Computed values

r2SCAN+rVV10 gives bis(ethylcyclopentadienyl)ruthenium adsorbed on a full inhibitor layer of imidazole (bound by imidazole → C3H3N2* + ½ H2; 3.9 per nm²) on TiN (100), bare (1.78 nm² cell) a shortest H–C distance between the molecule and an inhibitor (H in the molecule, C in the inhibitor) of 2.52 Å, a z(Ru, precursor) − z(top heavy atom, undisturbed layer) of 2.1 Å and a Bader charge of the adsorbate of 0.19 e.
r2SCAN+rVV10 predicts that the reaction O-[C10H23Si]* + HfCl4 → O-HfCl3* + [C10H23Si]Cl at a full inhibitor layer of (dimethylamino)dimethyl(octyl)silane (bound by SiMe2(nOct)(NMe2) + H* → SiC10H23* + C2H7N; 2.8 per nm²) on amorphous SiO2 with 4.1 OH per nm² (1.45 nm² cell) (remark: not checked against measurements; one patch of a glass that a learned potential made; the slab has a lower form) has an energy of the adsorbed products relative to the separated reactants of 1.23 eV and an E(separated products) − E(separated reactants) of 0.83 eV.
transition-state theory on HSE06-D3(BJ)//r2SCAN+rVV10 gives the reaction O-H* + MoCl5 → O-MoCl4* + HCl at a full inhibitor layer of trimethoxy(phenyl)silane (bound by SiPh(OMe)3 + H* → SiC8H11O2* + CH4O; 1.8 per nm²), less one molecule per cell, on amorphous Al2O3 surface with an OH density of 7.2 nm⁻² (1.11 nm² cell, gas at 10 Pa) (remark: not checked against measurements; one patch of a glass that a learned potential made; the slab has a lower form; with estimated vibrations) a log10 of the net rate per site in s⁻¹ at 250 °C, ignoring competing reactions of 4.1, a log10 of the net rate per site in s⁻¹ at 400 °C, ignoring competing reactions of 4.1 and a log10 of the net rate per site in s⁻¹ at 550 °C, ignoring competing reactions of 4.0.
r2SCAN+rVV10 gives the reaction Ru(EtCp)2 → Ru(EtCp)* + EtCp* (Ru(EtCp)2 = bis(ethylcyclopentadienyl)ruthenium) at a full inhibitor layer of imidazole (bound by imidazole → C3H3N2* + ½ H2; 6.1 per nm²) on clean Cu(111) surface (1.48 nm² cell) (remark: not checked against measurements; a surface atom is drawn up, over an unknown barrier; from a constrained structure, not a true saddle) an energy of the transition state with respect to the separated reactants of 4.15 eV and an ETS − EIS, with the adsorbed state as initial state (IS) of 4.83 eV.
rev-vdW-DF2//r2SCAN+rVV10 gives the reaction O-H* + Ru(tmm)(CO)3 → O-Ru(CO)3(tmm·H)* (Ru(tmm)(CO)3 = tricarbonyl(trimethylenemethane)ruthenium) on silicon (100)-(2×1) surface in which every dimer carries one OH group and one hydrogen atom (OH always on the same side of the row) (1.18 nm² cell) (remark: not checked against measurements) an energy of the adsorbed products relative to the separated reactants of -0.48 eV.
r2SCAN+rVV10 predicts that the reaction Hf(MeCp)2Me2 → C14H19Hf* + H* (by C-H scission; Hf(MeCp)2Me2 = dimethylbis(methylcyclopentadienyl)hafnium) at a full inhibitor layer of aniline (bound by aniline → C6H6N* + ½ H2; 2.7 per nm²) on clean W(110) surface (1.48 nm² cell) has a C–H distance between the reacting atoms in the transition state of 1.59 Å, a H–W distance between the reacting atoms in the transition state of 2.13 Å and a C–W distance between the reacting atoms in the transition state of 2.94 Å.
r2SCAN+rVV10 gives the reaction O-H* + MoO2(acac)2 → O-MoO2(acac)* + Hacac (MoO2(acac)2 = bis(acetylacetonato)dioxomolybdenum) on OH-covered Cu2O(100) (5.6 bridging OH per nm²), a model for native Cu oxide (1.43 nm² cell) (remark: not checked against measurements) an E(separated products) − E(separated reactants) of -0.83 eV.
r2SCAN+rVV10 predicts that the reaction [C2H6N]* + MoO2Cl2 → Cl* + [C2H6N]MoO2Cl at a full inhibitor layer of (dimethylamino)trimethylsilane (bound by SiMe3(NMe2) + F* → C2H6N* + SiC3H9F; 2.5 per nm²), less one molecule per cell, on F-terminated amorphous HfO2 (6.7 F nm⁻²) (1.19 nm² cell) (remark: one patch of a glass that a learned potential made; the slab has a lower form) has a Mo–N distance between the reacting atoms in the transition state of 2.27 Å, a Cl–Hf distance between the reacting atoms in the transition state of 2.67 Å, a Mo–Cl distance between the reacting atoms in the transition state of 2.40 Å and a N–Hf distance between the reacting atoms in the transition state of 3.09 Å.
transition-state theory on r2SCAN+rVV10 gives the reaction Ge-H* + MoCl5 → Ge-MoCl4* + HCl at a full inhibitor layer of (dimethylamino)trimethylsilane (bound by SiMe3(NMe2) + H* → SiC3H9* + C2H7N; 3.3 per nm²), less one molecule per cell, on Si0.5Ge0.5(100), with OH on each dimer's Si and H on its Ge, on alternate sides of the row (1.22 nm² cell, gas at 10 Pa) (remark: not checked against measurements; an electron may have moved between the precursor and the surface; from a constrained structure, not a true saddle; one random arrangement of the alloy; with estimated vibrations) a log10 of the prefactor of the reaction from the adsorbed state in s⁻¹ at 400 °C of 12.6 and a log10 of the rate constant from the adsorbed state in s⁻¹ at 400 °C of -0.6.
transition-state theory on rev-vdW-DF2//r2SCAN+rVV10 gives the reaction C2H3O2* → C2H3O* + O* at a full inhibitor layer of acetic acid (bound by AcOH → C2H3O2* + ½ H2; 7.6 per nm²) on clean Ru(0001) surface (1.57 nm² cell) (remark: r2SCAN+rVV10 missed its lab check on layers' densities and losses; faster ways of decomposing weren't searched; other bonds change too; the product can fall back, so it assumes a further step that takes 1 s; the products may lie far above their lowest places; with estimated vibrations) a log10 of the net rate per site in s⁻¹ at 150 °C, ignoring competing reactions of -22.9, a log10 of the net rate per site in s⁻¹ at 250 °C, ignoring competing reactions of -18.6, a log10 of the net rate per site in s⁻¹ at 350 °C, ignoring competing reactions of -15.6 and a log10 of the net rate per site in s⁻¹ at 450 °C, ignoring competing reactions of -13.5.
r2SCAN+rVV10 predicts that H2 adsorbed on a full inhibitor layer of HCOOH (bound by HCOOH → CHO2* + ½ H2; 7.2 per nm²) on bare Mo(110) (1.54 nm² cell) has an adsorption-induced change in cell dipole moment, positive with the positive end outward of -0.03 e Å, a Δφ on adsorption of 0.04 eV, a ZPE correction to E_ads of 0.07 eV and a harmonic entropy change of adsorption, ΔS_ads(250 °C, 1 bar) of -79 J/(mol K).
optB88-vdW//r2SCAN+rVV10 predicts that the reaction Hf(OtBu)4 → C16H35HfO4* + H* (by C-H scission; Hf(OtBu)4 = tetrakis(tert-butoxo)hafnium) on NiAl (110), bare (0.92 nm² cell) (remark: r2SCAN+rVV10 missed its lab check on barriers; crowded by its periodic images) has an ETS − EIS, with the adsorbed state as initial state (IS) of 1.12 eV and an energy of the transition state with respect to the separated reactants of -0.98 eV.